Computed values

- trigonal Zr2Sn2PtS10 in P-3m1, under an applied pressure of 0.5 GPa: r2SCAN+D3(BJ) ΔV/V_0 -1.573 %
- monoclinic GaAl5P5As in Cm: DFT-r2SCAN E_form -0.69 eV/atom
- tetragonal ZrNb2Pt in P4_2/mmc: DFT-r2SCAN ρ_ab (phonon-limited, 300 K) 54.28 μΩ cm, phonon-limited resistivity along the c axis at 300 K 24.94 μΩ cm, electron-phonon coupling constant λ 0.397, mean free path l_e of conduction electrons at 300 K 5.055 nm
- orthorhombic AgCu2PS4 in Pmn2_1: DFT-HSE06 calculated energy band gap 2.44 eV
- LiZn2ScSe4 in I-42m, at 1 GPa: PBEsol0 lowest optical-branch frequency at the BZ center (negative for an imaginary mode) 66.15 cm-1
- tetragonal BaCuGaGe2 in I-4m2: DFT-PBEsol D(E) averaged from about 0.2 eV below to about 0.2 eV above E_F 0.262 states/eV per atom, orientationally averaged unscreened plasma frequency 3.048 eV, free-carrier plasma energy in the ab plane 3.161 eV, intraband plasma frequency ω_p (E ∥ c) 2.809 eV, (ρλ)_avg over directions 35.94 10⁻¹⁶ Ω m², basal-plane resistivity scaling figure of merit (ρ_0λ) 34.21 10⁻¹⁶ Ω m²
- tetragonal Cu2InAlTe4 in I-42m: DFT-HSE06 calculated energy band gap 1.15 eV
- monoclinic BaSrPd2Ag in C2: PET-OMAD-S (machine-learned potential) V/N 24.6 Å³ per atom